Simulation summary

compound & symmetry & case & functional & remark & result \\
\hline
cubic K2SiF6 & Fm-3m & +3% uniaxial strain along [111] & MACE-MPA-0 (machine-learned potential) & - & ΔE vs. the undeformed cell 0.995 meV/atom; σ_uniaxial (tensile > 0) 0.677 GPa \\
coesite (SiO2) & - & +0.75% isotropic strain within the (001) plane & r2SCAN meta-GGA & - & ΔE vs. the undeformed cell 0.627 meV/atom; average in-plane stress (tensile positive) 1.607 GPa \\
RhCuAl2 & No. 99 & (001) biaxial strain, ε∥ = +2%, ε⊥ = 0 & PET-MAD-S 1.6 (machine-learned potential) & - & ΔE vs. the undeformed cell 9.853 meV/atom; average in-plane stress (tensile positive) 5.634 GPa \\
CdAl4O7 & No. 15 & +2.4% [100] uniaxial strain & r2SCAN meta-GGA & - & ΔE vs. the undeformed cell 2.732 meV/atom; σ_uniaxial (tensile > 0) 3.131 GPa \\
hexagonal La2O2S & - & strained +4.5% in shear between [11-20] and [1-100] & DFT (PBE) & - & ΔE vs. the undeformed cell 5.532 meV/atom; shear stress 1.973 GPa \\
ordered SrHf0.5Ti0.5O3 & No. 87 & ε = +2% along [110], all other strain components zero & MACE-MPA-0 (machine-learned potential) & - & ΔE vs. the undeformed cell 4.407 meV/atom; σ_uniaxial (tensile > 0) 5.240 GPa \\
2H-SnS2 & No. 164 & +0.5% [1-100] uniaxial strain & PBE+D3(BJ) & - & ΔE vs. the undeformed cell 0.183 meV/atom; σ_uniaxial (tensile > 0) 0.566 GPa \\
YCuTe2 & No. 156 & (10-10) biaxial strain, ε∥ = +2.4%, ε⊥ = 0 & PET-MAD-S 1.6+D3(BJ) (machine-learned potential) & - & ΔE vs. the undeformed cell 11.96 meV/atom; average in-plane stress (tensile positive) 2.776 GPa \\
W2CrAlN2 & No. 99 & -1.5% isotropic strain within the (001) plane & SevenNet-0 (machine-learned potential) & doubtful: it relaxed to a cell whose proportions differ from the given one's by over 8% & ΔE vs. the undeformed cell 8.005 meV/atom; average in-plane stress (tensile positive) -7.468 GPa \\
BaCa2PAs & P4mm & -1.6% biaxial strain in the (100) plane & DFT (PBE) & - & ΔE vs. the undeformed cell 3.646 meV/atom; average in-plane stress (tensile positive) -0.978 GPa \\
ordered WS1.5Se0.5 & - & 2D form, uniaxial strain εyy = -0.5%, y in-plane and ⊥ shortest lattice vector & CHGNet 0.3.0+D3(BJ) (machine-learned potential) & - & ΔE vs. the undeformed cell 0.165 meV/atom; uniaxial stress (tension positive) -0.344 N/m \\
ordered Ba0.5Sr0.5ZrO3 & No. 38 & -1% isotropic strain within the (001) plane & SevenNet-0 (machine-learned potential) & - & ΔE vs. the undeformed cell 2.758 meV/atom; average in-plane stress (tensile positive) -2.961 GPa \\
IrNi3Ge2Si2 & Pm & +2% biaxial strain in the (001) plane & PET-OMat-S (machine-learned potential) & - & ΔE vs. the undeformed cell 7.144 meV/atom; average in-plane stress (tensile positive) 4.088 GPa \\
hercynite (FeAl2O4) & - & +2.25% isotropic strain within the (001) plane & DFT (PBEsol) & doubtful & ΔE vs. the undeformed cell 6.496 meV/atom \\
HfZr5N6 & No. 12 & (100) biaxial strain, ε∥ = +2%, ε⊥ = 0 & PET-OMAD-S (machine-learned potential) & - & ΔE vs. the undeformed cell 15.80 meV/atom; average in-plane stress (tensile positive) 10.35 GPa \\
PbZnSSe & P3m1 & +1.5% uniaxial strain along [0001] & rev-vdW-DF2 & - & ΔE vs. the undeformed cell 0.052 meV/atom; σ_uniaxial (tensile > 0) 0.175 GPa \\
ordered Ga0.5Al0.5N & No. 8 & -1.2% isotropic strain within the (100) plane & CHGNet 0.3.0 (machine-learned potential) & - & ΔE vs. the undeformed cell 3.551 meV/atom; average in-plane stress (tensile positive) -4.332 GPa \\
Si6CGe5 & No. 156 & (0001) biaxial strain, ε∥ = +3%, ε⊥ = 0 & DFT (PBEsol) & doubtful & ΔE vs. the undeformed cell 21.37 meV/atom \\
rock salt InN & No. 225 & +1.5% isotropic strain within the (001) plane & SCAN & - & ΔE vs. the undeformed cell 4.678 meV/atom; average in-plane stress (tensile positive) 4.057 GPa \\
ordered Hf0.25Ti0.25Zr0.5O2 & No. 121 & +0.75% isotropic strain within the (110) plane & PET-OMat-S (machine-learned potential) & - & ΔE vs. the undeformed cell 0.565 meV/atom; average in-plane stress (tensile positive) 1.007 GPa \\
PtS2 & No. 164 & +2% isotropic strain within the (0001) plane & PET-MAD-S 1.6+D3(BJ) (machine-learned potential) & doubtful: it relaxed to a cell whose proportions differ from the given one's by over 8% & ΔE vs. the undeformed cell 8.437 meV/atom; average in-plane stress (tensile positive) 3.711 GPa \\
FeCo9 & P-6m2 & +3% uniaxial strain along [1-100] & MEAM (force field) & - & ΔE vs. the undeformed cell 6.849 meV/atom; σ_uniaxial (tensile > 0) 6.501 GPa \\
1T-HfSe2 & No. 164 & +0.5% isotropic strain within the (0001) plane & PET-OMat-S+D3(BJ) (machine-learned potential) & - & ΔE vs. the undeformed cell 0.587 meV/atom; average in-plane stress (tensile positive) 0.741 GPa \\
FeCo2Ni & No. 123 & -1% [100] uniaxial strain & PET-OMat-S (machine-learned potential) & - & ΔE vs. the undeformed cell 0.380 meV/atom; σ_uniaxial (tensile > 0) -1.117 GPa \\
ordered In0.5Ga0.5N & No. 156 & +3% [11-20] uniaxial strain & GFN1-xTB (tight binding) & - & ΔE vs. the undeformed cell 4.074 meV/atom; σ_uniaxial (tensile > 0) 3.026 GPa \\
SrPbHf2O6 & No. 38 & -0.8% [010] uniaxial strain & DFT (PBEsol) & - & ΔE vs. the undeformed cell 0.742 meV/atom; σ_uniaxial (tensile > 0) -1.955 GPa \\
ordered Mo0.75W0.25S2 & No. 44 & +2% isotropic strain within the (010) plane & r²SCAN+D3(BJ) & - & ΔE vs. the undeformed cell 12.34 meV/atom; average in-plane stress (tensile positive) 5.534 GPa \\
CdF2 & - & 2D form, uniaxial strain of +3.2% parallel to the shortest primitive vector & RPBE & - & ΔE vs. the undeformed cell 4.412 meV/atom; uniaxial stress (tension positive) 1.145 N/m \\
SrPbZrTiO6 & Pmm2 & -3% uniaxial strain along [001] & PET-MAD-S 1.6 (machine-learned potential) & - & ΔE vs. the undeformed cell 4.648 meV/atom; σ_uniaxial (tensile > 0) -4.152 GPa \\
B2NP & No. 160 & -1% isotropic strain within the (0001) plane & GFN1-xTB (tight binding) & - & ΔE vs. the undeformed cell 2.708 meV/atom; average in-plane stress (tensile positive) -4.940 GPa \\
Pb4S3Se & R-3m & -1.5% biaxial strain in the (0001) plane & MACE-MPA-0 (machine-learned potential) & - & ΔE vs. the undeformed cell 2.594 meV/atom; average in-plane stress (tensile positive) -0.993 GPa \\
TiMoCo4 & P-6m2 & +2.4% shear strain between [0001] and [1-100] & SevenNet-l3i5 (machine-learned potential) & - & ΔE vs. the undeformed cell 0.950 meV/atom; shear stress 1.045 GPa \\